Formula; Symmetry; Functional; DOS(EF) [per eV per atom]
YSc5Al6; #71; r2SCAN; 0.35
Mg2Pd9Te; #123; r2SCAN; 0.84
SrCa2YSe4; #10; r²SCAN+rVV10; 0.25
CaRh6GeAs3; #187; r2SCAN; 0.44
Zr2RhGe2; #127; r2SCAN; 0.50
ZrCuIn; P63mc; r2SCAN; 0.26
In15SnBi4; #123; r²SCAN+rVV10; 0.43
VCr3Al2C2; #156; r2SCAN; 0.53
Ca8Rh2Au; #8; r2SCAN; 0.51
EuYbInS4; #62; r²SCAN+rVV10; 1.19
Ca6Ag2AuN; P21/c; r2SCAN; 0.30
La4CNCl2; P2/m; r2SCAN; 0.32
Pd3PtCu3; #148; r2SCAN; 0.83
Ba3Pd2; #167; r2SCAN; 0.51
K2Mg5Pb3; I4/mmm; r2SCAN; 0.34
Sr2Au3In4Sn; P-4m2; r2SCAN; 0.39
Ag5InGa2; #71; r2SCAN; 0.29
Sc5PTe4; #166; r2SCAN; 0.62
BaNi2In2; #129; r2SCAN; 0.69
NiCu5; C2/m; r2SCAN; 0.40
ScPdZnGa; #216; r2SCAN; 0.31
SrIrAuGa2; #129; r2SCAN; 0.47
TiVAl; #12; r2SCAN; 0.50
Zr6PdC4; #63; r2SCAN; 0.32